{"formula": "rhombohedral intermetallic Ca4PdAu2Ag", "sg": "R-3m", "xc": "DFT-HSE06", "D(E) averaged from about 0.4 eV below to about 0.4 eV above E_F [states/eV per atom]": 0.460}